{"compound": "the gas-phase reaction GeMe4 + H2S → GeMe3(SH) + CH4", "method": "transition-state theory on CCSD(T)//PBE0-D3(BJ)", "remark": "not checked against measurements; the barrier from the reactants' complex may be much higher", "log10 k_eff (s⁻¹) per molecule at 100 Pa co-reactant pressure and 200 °C": -20.6, "log10 k_eff (s⁻¹) per molecule at 100 Pa co-reactant pressure and 300 °C": -16.4, "log10 k_eff (s⁻¹) per molecule at 100 Pa co-reactant pressure and 400 °C": -13.4}
{"compound": "gas-phase reaction MoCpMe(CO)3 + H2 → MoHMe(CO)3 + CpH", "method": "transition-state theory on PBE0-D3(BJ)", "remark": "not checked against measurements; the saddle lies below the separated products; oxidative addition wasn't searched", "log10 k_eff (s⁻¹) per molecule at 100 Pa co-reactant pressure and 200 °C": -20.9, "log10 k_eff (s⁻¹) per molecule at 100 Pa co-reactant pressure and 300 °C": -16.5, "log10 k_eff (s⁻¹) per molecule at 100 Pa co-reactant pressure and 400 °C": -13.3}
{"compound": "gas-phase reaction Ir(EtCp)(CO)2 + NH3 → Ir(NH2)(CO)2 + EtCpH", "method": "transition-state theory on PBE0-D3(BJ)", "remark": "not checked against measurements; the saddle lies below the separated products; the barrier from the reactants' complex may be much higher", "log10 k_eff (s⁻¹) per molecule at 100 Pa co-reactant pressure and 200 °C": -10.1, "log10 k_eff (s⁻¹) per molecule at 100 Pa co-reactant pressure and 300 °C": -8.0, "log10 k_eff (s⁻¹) per molecule at 100 Pa co-reactant pressure and 400 °C": -6.5}
{"compound": "gas-phase reaction AlMe2(OiPr) + NH3 → AlMe(NH2)(OiPr) + CH4", "method": "transition-state theory on r²SCAN-D4//PBE0-D3(BJ)", "remark": "not checked against measurements; the barrier from the reactants' complex may be much higher", "log10 k_eff (s⁻¹) per molecule at 100 Pa co-reactant pressure and 200 °C": 1.1, "log10 k_eff (s⁻¹) per molecule at 100 Pa co-reactant pressure and 300 °C": 1.3, "log10 k_eff (s⁻¹) per molecule at 100 Pa co-reactant pressure and 400 °C": 1.5}
{"compound": "gas-phase reaction TaEt5 + H2O → TaEt4(OH) + C2H6", "method": "transition-state theory on ωB97M(2)//PBE0-D3(BJ)", "remark": "not checked against measurements; the barrier from the reactants' complex may be much higher", "log10 k_eff (s⁻¹) per molecule at 100 Pa co-reactant pressure and 200 °C": 0.0, "log10 k_eff (s⁻¹) per molecule at 100 Pa co-reactant pressure and 300 °C": 0.4, "log10 k_eff (s⁻¹) per molecule at 100 Pa co-reactant pressure and 400 °C": 0.7}
{"compound": "gas-phase reaction Si(nPr)(OMe)3 + H2O → Si(OH)(OMe)3 + C3H8", "method": "transition-state theory on ωB97M(2)//PBE0-D3(BJ)", "remark": "not checked against measurements; the barrier from the reactants' complex may be much higher", "log10 k_eff (s⁻¹) per molecule at 100 Pa co-reactant pressure and 200 °C": -18.2, "log10 k_eff (s⁻¹) per molecule at 100 Pa co-reactant pressure and 300 °C": -14.8, "log10 k_eff (s⁻¹) per molecule at 100 Pa co-reactant pressure and 400 °C": -12.4}
{"compound": "gas-phase reaction PH2(tBu) + NH3 → PH(tBu)(NH2) + H2", "method": "transition-state theory on ωB97M(2)//PBE0-D3(BJ)", "remark": "not checked against measurements; the barrier from the reactants' complex may be much higher", "log10 k_eff (s⁻¹) per molecule at 100 Pa co-reactant pressure and 200 °C": -26.2, "log10 k_eff (s⁻¹) per molecule at 100 Pa co-reactant pressure and 300 °C": -21.3, "log10 k_eff (s⁻¹) per molecule at 100 Pa co-reactant pressure and 400 °C": -17.8}
{"compound": "the gas-phase reaction GeBr4 + H2S → GeBr3(SH) + HBr", "method": "transition-state theory on ωB97M(2)//PBE0-D3(BJ)", "remark": "not checked against measurements; the barrier from the reactants' complex may be much higher", "log10 k_eff (s⁻¹) per molecule at 100 Pa co-reactant pressure and 200 °C": -12.4, "log10 k_eff (s⁻¹) per molecule at 100 Pa co-reactant pressure and 300 °C": -9.7, "log10 k_eff (s⁻¹) per molecule at 100 Pa co-reactant pressure and 400 °C": -7.7}
{"compound": "gas-phase reaction WF4 + H2 → WHF3 + HF", "method": "transition-state theory on ωB97M-V//PBE0-D3(BJ)", "remark": "not checked against measurements; spin-contaminated; the products need a change of spin; oxidative addition wasn't searched", "log10 k_eff (s⁻¹) per molecule at 100 Pa co-reactant pressure and 200 °C": -10.5, "log10 k_eff (s⁻¹) per molecule at 100 Pa co-reactant pressure and 300 °C": -7.9, "log10 k_eff (s⁻¹) per molecule at 100 Pa co-reactant pressure and 400 °C": -6.1}
{"compound": "gas-phase reaction SnEt4 + HF → SnEt3F + C2H6", "method": "transition-state theory on ωB97M-V//PBE0-D3(BJ)", "remark": "not checked against measurements; the barrier from the reactants' complex may be much higher", "log10 k_eff (s⁻¹) per molecule at 100 Pa co-reactant pressure and 200 °C": -6.1, "log10 k_eff (s⁻¹) per molecule at 100 Pa co-reactant pressure and 300 °C": -4.5, "log10 k_eff (s⁻¹) per molecule at 100 Pa co-reactant pressure and 400 °C": -3.3}
{"compound": "gas-phase reaction V(NEt2)4 + H2O → V(NEt2)3(OH) + HNEt2", "method": "transition-state theory on PBE0-D3(BJ)", "remark": "not checked against measurements; the barrier from the reactants' complex may be much higher", "log10 k_eff (s⁻¹) per molecule at 100 Pa co-reactant pressure and 200 °C": -2.3, "log10 k_eff (s⁻¹) per molecule at 100 Pa co-reactant pressure and 300 °C": -1.6, "log10 k_eff (s⁻¹) per molecule at 100 Pa co-reactant pressure and 400 °C": -1.1}
{"compound": "the gas-phase reaction WO2Br2 + H2 → WO2HBr + HBr", "method": "transition-state theory on ωB97M(2)//PBE0-D3(BJ)", "remark": "not checked against measurements", "log10 k_eff (s⁻¹) per molecule at 100 Pa co-reactant pressure and 200 °C": -12.5, "log10 k_eff (s⁻¹) per molecule at 100 Pa co-reactant pressure and 300 °C": -9.6, "log10 k_eff (s⁻¹) per molecule at 100 Pa co-reactant pressure and 400 °C": -7.5}